DFT results

Q: What does r2SCAN on r2SCAN+rVV10 geometries give for a freestanding ZrO₂ membrane with (001) faces and 2 cation layers, derived from the polar oIII polymorph (Pca2_1) (polar along c, each face carrying 2 H₂O per 27 Å² cell, with 1 H⁺ fewer on the positive face and 1 more on the negative face) (remark: not checked against measurements; sensitive to the arrangement of H)?
A: The vacuum level at the polarization's positive face minus that at its negative face is 0.35 eV.

Q: What does PBEsol on r2SCAN+rVV10 geometries give for a free-standing (001) film of 6 cation layers cut from polar orthorhombic (Pca21) HfO2 (polar axis c, with 1 × (O replaced by NH) on each face per 26 Å² cell, faces named by its polarization as cut) (remark: not checked against measurements; the film left that phase as it relaxed, and what it became depends on the search; sensitive to the arrangement of H)?
A: The vacuum level at the polarization's positive face minus that at its negative face is 0.00 eV.

Q: What does LDA on r2SCAN+rVV10 geometries give for a freestanding Hf₀.₅Zr₀.₅O₂ membrane with (001) faces and 6 cation layers, derived from the polar oIII polymorph (Pca2_1) (polar c axis, layer-by-layer Hf/Zr ordering, coverage of 3 H₂O on each face with 1 H⁺ relocated from the positive to the negative face, both per 26 Å²) (remark: not checked against measurements; some molecules are loosely bound and turn easily; sensitive to the arrangement of H)?
A: The vacuum level at the polarization's positive face minus that at its negative face is 0.92 eV.